DFT results

crystal & space group & method & remark & YNbO4–ScNbO4 mixing energy (I41/a endmembers as reference) [meV per atom] \\
\hline
tetragonal YScNb2O8 & I-4 & GGA-PBEsol & doubtful: the cell and its end members may not have kept one structure & 13.07 \\